Calculated properties

Q: What does HSE06 on r2SCAN geometries give for an In atom (bonded to 5 O at 2.09 to 2.16 Å) (the lower in coupling of 2 such) in amorphous ternary oxide containing indium and zinc in a mole ratio of 5 to 1 (sample 4, generated by quenching, no defect introduced) (remark: such values missed their lab check, which had only other elements; a learned potential made the glass)?
A: The C_Q(¹¹⁵In) is -198 MHz.

Task: estimate the LAK on r2SCAN geometries result for an In atom (bonded to 5 O; 2.57 Å from the defect) at an O vacancy holding one H (charge +1; as H on metal; the missing O was bonded to 2 In and 1 Zn; nearest metals Zn at 1.8 Å, In at 2.1 Å, In at 2.6 Å, In at 3.7 Å and Zn at 3.8 Å) in amorphous ternary oxide containing indium and zinc in a mole ratio of 2 to 1 (remark: such values missed their lab check, which had only other elements; a learned potential made the glass; includes a lasting rearrangement of the glass).
Answer: C_Q(¹¹⁵In) 278 MHz

Q: What does r2SCAN give for an In atom (bonded to 5 O at 2.05 to 2.19 Å) in amorphous 10:1:1 indium-gallium-zinc oxide (sample 5, generated by quenching, no defect introduced) (remark: such values missed their lab check, which had only other elements; a learned potential made the glass; the sign means little, as η is near 1)?
A: The C_Q(¹¹⁵In) is 198 MHz and the quadrupole asymmetry parameter η is 1.

Task: estimate the HSE06 on r2SCAN geometries result for an In atom (with a share of the trapped electrons; neighbours O at 2.09, 2.12, 2.25 and 2.30 Å; nearest metal In at 2.82 Å; 2.74 Å from the defect) at interstitial H (charge -1; as a hydroxyl; nearest metals Ga at 2.5 Å, Ga at 2.6 Å, In at 2.7 Å, In at 3.2 Å and Ga at 3.2 Å) in amorphous ternary oxide containing indium and gallium in a mole ratio of 1 to 2 (remark: such values missed their lab check, which had only other elements; a learned potential made the glass; metals trap two of the electrons, and in HSE06 such forms are almost never as stable as charge +1; the sign means little, as η is near 1).
Answer: C_Q(¹¹⁵In) 198 MHz and quadrupole asymmetry parameter η 0.92

Task: estimate the r2SCAN result for an In atom (bonded to 6 O; 3.44 Å from the defect) at an O vacancy holding one H (charge +1; as H on metal; the missing O was bonded to 4 In; nearest metals In at 2.0 Å, In at 2.2 Å, In at 2.3 Å, In at 2.6 Å and In at 3.6 Å) in amorphous In-Ga oxide (In:Ga = 2:1) (remark: such values missed their lab check, which had only other elements; a learned potential made the glass).
Answer: C_Q(¹¹⁵In) -185 MHz and quadrupole asymmetry parameter η 0.23

Q: What does r2SCAN give for an In atom (bonded to 6 O at 2.12 to 2.31 Å) (the higher in coupling of 2 such) in amorphous In2O3 (defect-free, quenched sample 6) (remark: such values missed their lab check, which had only other elements; a learned potential made the glass)?
A: The C_Q(¹¹⁵In) is 157 MHz and the quadrupole asymmetry parameter η is 0.75.

Task: estimate the HSE06 on r2SCAN geometries result for an In atom (bonded to 5 O; 3.07 Å from the defect) at interstitial H (charge +1; as a hydroxyl; nearest metals In at 2.6 Å, In at 2.6 Å, Zn at 2.7 Å, Zn at 2.7 Å and In at 3.0 Å) in amorphous 5:1:6 indium-gallium-zinc oxide (remark: such values missed their lab check, which had only other elements; a learned potential made the glass).
Answer: C_Q(¹¹⁵In) 277 MHz

Q: What does HSE06 on r2SCAN geometries give for an In atom (bonded to 6 O at 2.05 to 2.57 Å) in amorphous ternary oxide containing indium and gallium in a mole ratio of 1 to 1 (sample 8, generated by quenching, no defect introduced) (remark: such values missed their lab check, which had only other elements; a learned potential made the glass)?
A: The C_Q(¹¹⁵In) is 301 MHz.